First-principles data

BiLaO<sub>3</sub> (space group No. 161); DFT-HSE06; crystal density: 7.447 g/cm^3; mean nearest-neighbour distance: 2.206 angstrom; a: 6.341 angstrom; lattice parameter c: 15.21 angstrom; mean interatomic distance between lanthanum and its 6 nearest neighbouring atoms: 2.440 angstrom